First-principles data

RbK2TmV2O8 in P-3m1 / HSEsol / calculated density: 4.19 g/cm3 / energy relative to the most stable decomposition products: -10 meV atom⁻¹
Li2Mg2HfO5 in C2/m / r2SCAN / calculated density: 5.48 g/cm3 / energy relative to the most stable decomposition products: 17 meV atom⁻¹ / E_coh per atom: 5.69 eV atom⁻¹
Rb₂B₃C₂₂ in Cmmm / r2SCAN / calculated density: 1.95 g/cm3 / energy relative to the most stable decomposition products: 28 meV atom⁻¹ / E_coh per atom: 7.01 eV atom⁻¹ / DOS at E_F: 0.01 per eV per atom
PrSc7Hf8N16 in C2/m / r2SCAN / calculated density: 9.24 g/cm3 / energy relative to the most stable decomposition products: 37 meV atom⁻¹ / DOS at E_F: 0.21 per eV per atom